First-principles data

MnFe4Ni15 (P4/mmm) by r²SCAN → density of states within about 0.4 eV of the Fermi energy 0.570 states/eV per atom, near-EF spin polarization -47.86 %, largest single-site spin moment (m_max) 3.651 μB
K2NbCl6 (P4/mnc) by AM05 → density of states within about 0.4 eV of the Fermi energy 0.799 states/eV per atom
CoRuPt2Ni6Al6 (Imm2) by vdW-DF2 → density of states within about 0.4 eV of the Fermi energy 0.622 states/eV per atom
ZnGa3Al12 (P4/mmm) by mBEEF → density of states within about 0.4 eV of the Fermi energy 0.356 states/eV per atom
triiron aluminide (P4/mmm) by LDA → density of states within about 0.4 eV of the Fermi energy 0.895 states/eV per atom, near-EF spin polarization -38.79 %, largest single-site spin moment (m_max) 2.511 μB; vs measured: Fe3Al (phase not stated): ordered moment 2.18 μB (for Fe, Fe B site, ordered alloy)
CaPd2Sb (Pnma) by r2SCAN+SOC → density of states within about 0.4 eV of the Fermi energy 0.303 states/eV per atom
LaCu2O4 (I4_1/a) by GGA-PBEsol → density of states within about 0.4 eV of the Fermi energy 0.401 states/eV per atom, near-EF spin polarization 9.75 %, largest single-site spin moment (m_max) 0.224 μB
SrYGa4 (I-4m2) by GGA-PBEsol → density of states within about 0.4 eV of the Fermi energy 0.565 states/eV per atom
YHf2Zn6 (P6/mmm) by LDA (remark: doubtful: the average over energy may be far from the value at the Fermi level itself, and can even change the other way) → density of states within about 0.4 eV of the Fermi energy 0.641 states/eV per atom
CaNiGa6 (P4/mmm), neutral gallium vacancy defect (9-fold site), 32-site supercell by LDA → density of states within about 0.4 eV of the Fermi energy 0.320 states/eV per atom
VIr3 (Pm-3m), sodium substitutional on vanadium, 1 out of 8 by SCAN+rVV10 → density of states within about 0.4 eV of the Fermi energy 0.608 states/eV per atom
ScRhNiZn (F-43m), neutral zinc on the scandium site, 32-site supercell by GGA-PBEsol → density of states within about 0.4 eV of the Fermi energy 0.397 states/eV per atom